Simulation summary

| formula | space group | functional | result |
|---|---|---|---|
| Pb2ZrTiO6 (PZT 50/50) | Pmm2, no. 25 | hybrid DFT (HSE06) | enthalpy of formation -2.4 eV atom⁻¹ |
| Re2Lu | Fd-3m, no. 227 | DFT (r2SCAN) | modulus of rigidity (G) 65.9 GPa; modulus of elasticity 180 GPa |